Computed values

When the neutral point defect H(i) in monoclinic Mn1 Na2 O4 Sn1 (space group P2/m) (simulation box of 32 atoms) is calculated with PBEsol, the density of states within about 0.4 eV of the Fermi level is 0.074 states/eV per atom, the spin polarisation near the Fermi level is 7.27 %, the net spin moment of the cell is 19.77 μB and the largest spin moment on one atom is 4.230 μB.
When the point defect C(N) in η-Ti3N2 (on 1 of 14 sublattice sites) is calculated with r2SCAN, the density of states within about 0.4 eV of the Fermi level is 0.493 states/eV per atom.
We ran PBEsol on the point defect Pd(Ni) (site 3 of 3) in orthorhombic Ni5 P1 Pt6 (space group Immm) (20% Pd doping) and found that its density of states within about 0.4 eV of the Fermi level is 1.266 states/eV per atom, its spin polarisation near the Fermi level is -33.59 %, its net spin moment of the cell is 3.466 μB and its largest spin moment on one atom is 0.708 μB.
We ran LDA on rhombohedral Ni1 Rh4 Si2 (space group R-3m) and found that its density of states within about 0.4 eV of the Fermi level is 0.855 states/eV per atom.
We ran PBEsol on Pd substituting for Pt (next to 9 Cu and 3 Pt) in PtCu (space group Pmc21) (1 in 12) and found that its density of states within about 0.4 eV of the Fermi level is 0.719 states/eV per atom.
We ran BEEF-vdW on Sr2Pd4GeAs3 (space group P-4m2) and found that its density of states within about 0.4 eV of the Fermi level is 0.520 states/eV per atom.
We ran r2SCAN on a neutral N interstitial in CaScS2 (space group R-3m) (28-atom cell) and found that its density of states within about 0.4 eV of the Fermi level is 0.334 states/eV per atom.
When Mn substituting for Rh in HfRhNi4 (space group F-43m) (1 in 4) is calculated with r2SCAN, the density of states within about 0.4 eV of the Fermi level is 0.908 states/eV per atom, the spin polarisation near the Fermi level is -39.08 %, the net spin moment of the cell is 10.91 μB and the largest spin moment on one atom is 4.065 μB.
When tetragonal Rh5 Sn7 (space group I4mm) is calculated with HSE06, the density of states within about 0.4 eV of the Fermi level is 0.310 states/eV per atom.
We ran PBEsol on the point defect Sn(V) in monoclinic Co2 Mg1 O8 V2 (space group C2/m) (on 1 of 4 sublattice sites) and found that its density of states within about 0.4 eV of the Fermi level is 0.482 states/eV per atom, its spin polarisation near the Fermi level is -67.55 %, its net spin moment of the cell is 12.96 μB and its largest spin moment on one atom is 2.598 μB.
We ran LDA on cubic Rh3 Ru1 (space group Pm-3m) and found that its density of states within about 0.4 eV of the Fermi level is 1.205 states/eV per atom.
We ran MS2 on 3R-TaSe2 (space group R3m) and found that its density of states within about 0.4 eV of the Fermi level is 0.639 states/eV per atom.
We ran LDA on the point defect Tl(Al) in cubic Al3 Fe2 Si1 (space group Fd-3m) (on 1 of 12 sublattice sites) and found that its density of states within about 0.4 eV of the Fermi level is 0.598 states/eV per atom.
We ran mBEEF on the neutral point defect N(i) in rhombohedral C3 N1 Ti2 V2 (space group R-3m) (simulation box of 32 atoms) and found that its density of states within about 0.4 eV of the Fermi level is 0.373 states/eV per atom.
We ran HSE06 on a neutral Mg-on-Ru antisite (4-fold site) in MgRu6As4 (space group P-6m2) (33-atom cell) and found that its density of states within about 0.4 eV of the Fermi level is 0.356 states/eV per atom.
We ran BEEF-vdW on the neutral point defect Va(Ga) in tetragonal Co2 Ga1 Y2 (space group P4/mbm) (simulation box of 30 atoms) and found that its density of states within about 0.4 eV of the Fermi level is 1.038 states/eV per atom, its spin polarisation near the Fermi level is -20.17 %, its net spin moment of the cell is 4.195 μB and its largest spin moment on one atom is 0.681 μB.
We ran AM05 on WMoRh2 (space group Pmm2) and found that its density of states within about 0.4 eV of the Fermi level is 0.781 states/eV per atom.
When Mn3Fe3Co2Ni4 (space group P4mm) is calculated with r2SCAN, the density of states within about 0.4 eV of the Fermi level is 0.805 states/eV per atom, the spin polarisation near the Fermi level is -20.39 % and the largest spin moment on one atom is 3.409 μB.
When hexagonal Se6 Ta1 Te2 W3 (space group P-6m2) is calculated with r2SCAN+SOC, the density of states within about 0.4 eV of the Fermi level is 0.204 states/eV per atom.
When the point defect Se(P) (site 1 of 2) in trigonal Al1 As2 B3 P2 (space group P3m1) (on 1 of 8 sublattice sites) is calculated with TASK, the density of states within about 0.4 eV of the Fermi level is 0.117 states/eV per atom.
We ran r2SCAN+rVV10 on hexagonal C3 N4 Nb7 (space group P-6m2) and found that its density of states within about 0.4 eV of the Fermi level is 0.440 states/eV per atom.
We ran HSE06 on the point defect Gd(Ti) in L10 TiAl (on 1 of 16 sublattice sites) and found that its density of states within about 0.4 eV of the Fermi level is 0.419 states/eV per atom, its spin polarisation near the Fermi level is 4.98 %, its net spin moment of the cell is 9.149 μB and its largest spin moment on one atom is 7.463 μB.
We ran PBEsol on orthorhombic Si6 Ti3 V4 Zr3 (space group Amm2) and found that its density of states within about 0.4 eV of the Fermi level is 0.675 states/eV per atom.
When the point defect Te(As) (4-fold site) in orthorhombic Ag1 As3 Ca2 Cu4 (space group C222) (on 1 of 9 sublattice sites) is calculated with PBEsol, the density of states within about 0.4 eV of the Fermi level is 0.301 states/eV per atom.